First-principles data

The reaction O-H* + MoO2Cl2 → O-MoO2Cl* + HCl at a full inhibitor layer of hexamethyldisilazane (bound by SiMe3(NHSiMe3) + H* → SiC3H9* + SiC3H11N; 2.7 per nm²), less one molecule per cell, on a-Al2O3 slab with 7.2 surface OH per nm² (1.11 nm² cell, gas at 10 Pa) was studied in transition-state theory on ωB97M-V//r2SCAN+rVV10 (remark: not checked against measurements; one patch of a glass that a learned potential made; the slab has a lower form; with estimated vibrations), where its lg(r_net / s⁻¹) per site, competing pathways excluded, T = 250 °C equals -0.9, its lg(r_net / s⁻¹) per site, competing pathways excluded, T = 400 °C equals -0.8 and its lg(r_net / s⁻¹) per site, competing pathways excluded, T = 550 °C equals -0.8. Within transition-state theory on ωB97M-V//r2SCAN+rVV10, the reaction O-[C3H9Si]* + Mo(NtBu)2(NMe2)2 → O-Mo(NtBu)2(NMe2)* + [C3H9Si]NMe2 (Mo(NtBu)2(NMe2)2 = bis(tert-butylimido)bis(dimethylamido)molybdenum) at a full inhibitor layer of (dimethylamino)trimethylsilane (bound by SiMe3(NMe2) + H* → SiC3H9* + C2H7N; 2.8 per nm²) on a-SiO2 slab with 4.1 surface OH per nm² (1.45 nm² cell, gas at 10 Pa) (remark: not checked against measurements; from a constrained structure, not a true saddle; one patch of a glass that a learned potential made; the slab has a lower form; with estimated vibrations) is found to have a lg(r_net / s⁻¹) per site, competing pathways excluded, T = 150 °C of -28.0, a lg(r_net / s⁻¹) per site, competing pathways excluded, T = 250 °C of -24.2 and a lg(r_net / s⁻¹) per site, competing pathways excluded, T = 350 °C of -21.6. The reaction [C4H10O3Si]H* + HfCl4 → [C4H10O3Si]HfCl3* + HCl at a full inhibitor layer of butyltrihydroxysilane (bound by Si(nBu)(OH)3 + NH2* → SiC4H11O3* + NH3; 3.4 per nm²) on amorphous Si3N4 surface with 4.3 NH2 nm⁻² and 4.3 NH nm⁻² (1.16 nm² cell, gas at 10 Pa) was studied in transition-state theory on ωB97M-V//r2SCAN+rVV10 (remark: not checked against measurements; from a constrained structure, not a true saddle; its edge-sharing tetrahedra may be unusually reactive; one patch of a glass that a learned potential made; the slab has a lower form; the top may be a constrained point on the way into the layer; with estimated vibrations), where its lg(r_net / s⁻¹) per site, competing pathways excluded, T = 150 °C equals 3.2, its lg(r_net / s⁻¹) per site, competing pathways excluded, T = 250 °C equals 3.7 and its lg(r_net / s⁻¹) per site, competing pathways excluded, T = 350 °C equals 3.2. The reaction Mo(NtBu)2(NMe2)2 → Mo(NtBu)2(NMe2)* + NMe2* (Mo(NtBu)2(NMe2)2 = bis(tert-butylimido)bis(dimethylamido)molybdenum) at a full inhibitor layer of butylphosphonic acid (bound by BuPO3H2 → PC4H10O3* + ½ H2; 5.4 per nm²) on clean tungsten (110) surface (1.48 nm² cell, gas at 10 Pa) was studied in transition-state theory on rev-vdW-DF2//r2SCAN+rVV10 (remark: not checked against measurements; a surface atom is drawn up, over an unknown barrier; from a constrained structure, not a true saddle; its electronic state is in doubt; the final products' energy is unknown; with estimated vibrations), where its lg(r_net / s⁻¹) per site, competing pathways excluded, T = 150 °C equals -135.6, its lg(r_net / s⁻¹) per site, competing pathways excluded, T = 250 °C equals -110.9 and its lg(r_net / s⁻¹) per site, competing pathways excluded, T = 350 °C equals -94.2. The reaction O-H* + Hf(NMe2)4 → O-Hf(NMe2)3* + HNMe2 (Hf(NMe2)4 = tetrakis(dimethylamido)hafnium) at a full inhibitor layer of acetic acid (bound by AcOH + OH* → C2H3O2* + H2O; 4.1 per nm²), less one molecule per cell, on amorphous TiO2 with 4.1 OH per nm² (1.46 nm² cell, gas at 10 Pa) was studied in transition-state theory on optB88-vdW//r2SCAN+rVV10 (remark: not checked against measurements; from a constrained structure, not a true saddle; one patch of a glass that a learned potential made; with estimated vibrations), where its lg(r_net / s⁻¹) per site, competing pathways excluded, T = 150 °C equals 4.1, its lg(r_net / s⁻¹) per site, competing pathways excluded, T = 250 °C equals 4.1 and its lg(r_net / s⁻¹) per site, competing pathways excluded, T = 350 °C equals 4.0. Within transition-state theory on r2SCAN+rVV10, the reaction [C6H5N]H* + Hf(NMe2)4 → [C6H5N]Hf(NMe2)3* + HNMe2 (Hf(NMe2)4 = tetrakis(dimethylamido)hafnium) at a full inhibitor layer of aniline (bound by aniline + OH* → C6H6N* + H2O; 4.2 per nm²), less one molecule per cell, on a-HfO2 slab with 6.7 surface OH per nm² (1.19 nm² cell, gas at 10 Pa) (remark: not checked against measurements; one patch of a glass that a learned potential made; with estimated vibrations) is found to have a lg(r_net / s⁻¹) per site, competing pathways excluded, T = 150 °C of -11.2, a lg(r_net / s⁻¹) per site, competing pathways excluded, T = 250 °C of -10.2 and a lg(r_net / s⁻¹) per site, competing pathways excluded, T = 350 °C of -9.5. Within transition-state theory on rev-vdW-DF2//r2SCAN+rVV10, the reaction MoO2Cl2 → MoO2Cl* + Cl* on Ru(0001) at full monolayer H* coverage on fcc sites (1.01 nm² cell, gas at 10 Pa) (remark: this method missed its lab check on sticking probabilities; a lower path may exist; another reaction may be faster; the product can fall back, so it assumes a further step that takes 1 s) is found to have a lg(r_net / s⁻¹) per site, competing pathways excluded, T = 150 °C of -12.8, a lg(r_net / s⁻¹) per site, competing pathways excluded, T = 250 °C of -12.8, a lg(r_net / s⁻¹) per site, competing pathways excluded, T = 350 °C of -12.9 and a lg(r_net / s⁻¹) per site, competing pathways excluded, T = 450 °C of -12.9. Within transition-state theory on optB88-vdW//r2SCAN+rVV10, the reaction 2 C6H5S* → (C6H5S)2 at a full inhibitor layer of benzenethiol (bound by PhSH → C6H5S* + ½ H2; 5.4 per nm²) on clean copper (111) surface (1.48 nm² cell) (remark: r2SCAN+rVV10 missed its lab check on layers' densities and losses; from a constrained structure, not a true saddle; the loss may only thin the layer; with estimated vibrations) is found to have a lg(r_net / s⁻¹) per site, competing pathways excluded, T = 150 °C of -5.7, a lg(r_net / s⁻¹) per site, competing pathways excluded, T = 250 °C of -2.0, a lg(r_net / s⁻¹) per site, competing pathways excluded, T = 350 °C of 0.5 and a lg(r_net / s⁻¹) per site, competing pathways excluded, T = 450 °C of 2.3. Within transition-state theory on rev-vdW-DF2//r2SCAN+rVV10, the reaction Ru(tmm)(CO)3 → C7H5O3Ru* + H* (by C-H scission; Ru(tmm)(CO)3 = tricarbonyl(trimethylenemethane)ruthenium) at a full inhibitor layer of acetylacetone (enol) (bound by Hacac → C5H7O2* + ½ H2; 2.7 per nm²) on clean cobalt (0001) surface (1.47 nm² cell, gas at 10 Pa) (remark: not checked against measurements; an unconfirmed saddle; assumes that the H is carried off; the inhibitors move aside, over an unknown barrier; the top may be a constrained point on the way into the layer; with estimated vibrations) is found to have a lg(r_net / s⁻¹) per site, competing pathways excluded, T = 150 °C of -18.5, a lg(r_net / s⁻¹) per site, competing pathways excluded, T = 250 °C of -15.2 and a lg(r_net / s⁻¹) per site, competing pathways excluded, T = 350 °C of -12.9. The reaction Ru(tmm)(CO)3 → Ru(tmm)(CO)2* + CO* (Ru(tmm)(CO)3 = tricarbonyl(trimethylenemethane)ruthenium) at a full inhibitor layer of pyridine (bound by pyridine → C5H4N* + ½ H2; 4.5 per nm²), less one molecule per cell, on clean TiN (100) facet (1.78 nm² cell, gas at 10 Pa) was studied in transition-state theory on r2SCAN+rVV10 (remark: not checked against measurements; the product can fall back, so it assumes a further step that takes 1 s; with estimated vibrations), where its lg(r_net / s⁻¹) per site, competing pathways excluded, T = 150 °C equals -19.1, its lg(r_net / s⁻¹) per site, competing pathways excluded, T = 250 °C equals -16.6 and its lg(r_net / s⁻¹) per site, competing pathways excluded, T = 350 °C equals -16.0.